DFT results

N12 gives CIn$_2$NTi$_6$ [Fm-3m] a density of states within about 0.4 eV of the Fermi energy of 0.887 states/eV per atom and a mixing energy relative to Ti$_3$InN and Ti$_3$InC in the Pm-3m structure of -5.700 meV/atom.

HSE06 predicts that Br$_3$Cl$_3$GeKSc [P1] has a calculated band gap of 4.07 eV.

When MgSe (zincblende, F-43m) is measured, the band gap is 4.0 eV. TASK predicts that rock-salt MgSe [Fm-3m] has a calculated band gap of 4.12 eV.

HSE06 gives BiNaO$_6$Sn$_2$ [R3] an atomic volume of 12.9 A^3/atom.